Computed values

formula & space group & method & result \\
\hline
C8H12BClN4Se2Zn & P-1 & r²SCAN+rVV10 & effective mass of holes at an angle of 7° to [1−10] 2.5 m_e; effective mass of holes at an angle of 4° to [110] 4.5 m_e; mh at 6° to the (001) plane normal 9.8 m_e \\
OsBrCl3 & P2_1/c, #14 & r²SCAN+rVV10 & average net Bader charge per Os atom 1.38 e; average net Bader charge per Br atom -0.24 e; average net Bader charge per Cl atom -0.38 e \\
Ag2InSe3 & Fdd2, #43 & HSE06 & calculated band gap with SOC 0.00 eV \\
SrRuO3 & R-3c & r2SCAN & reflectance trough wavelength 540 nm; minimum reflectance of the dip 16 % \\
PdAu2Al2 & Cmc2_1, #36 & r2SCAN & C44 25.6 GPa; C55 44.3 GPa; C66 27.0 GPa \\
ZrAsSe & Immm & r2SCAN & formation energy per atom -1.28 eV per atom \\
Ca2NiZn & R3m, #160 & r²SCAN+rVV10 & real permittivity ε′ at 633 nm -8.4; optical dielectric constant (imaginary part, 633 nm) 10 \\
CaMgAg4 & P6/mmm, #191 & r2SCAN & imaginary dielectric function ε2 (interband only) at 0.5 eV 17; imaginary dielectric function ε2 (interband only) at 0.75 eV 27; imaginary dielectric function ε2 (interband only) at 1 eV 15; imaginary dielectric function ε2 (interband only) at 1.25 eV 9.9; imaginary dielectric function ε2 (interband only) at 1.5 eV 20; imaginary dielectric function ε2 (interband only) at 2 eV 7.5 \\